Calculated properties

compound; symmetry; system; method; result
MgZnSSe; P3m1; under biaxial strain of +1.2% in the (0001) plane; HSE06@PBE; calculated E_g^dir 2.999 eV
Mo2SeTe3; P3m1; under uniaxial strain of -3% in the [0001] direction, other dimensions fixed; optB88-vdW; calculated E_g^dir 0.787 eV
FeAsI; Pmn21; -; GGA-PBE; average volume per atom 20 Å³/atom
ScGe2GaTe5; P3m1; -; rev-vdW-DF2; ΔE_f -0.4 eV atom⁻¹